B substituting for Si at the Σ5 (310)[001] symmetric tilt grain boundary in fluorite CoSi2, 1.12 solute atoms per nm² by r²SCAN (remark: a lower structure may exist) -> minimum B–Co separation 1.96 angstrom, minimum B–Si separation 2.09 angstrom, net Bader charge of the B solute atom -0.76 e, solute-induced expansion normal to the boundary (relative to the clean boundary) -0.04 angstrom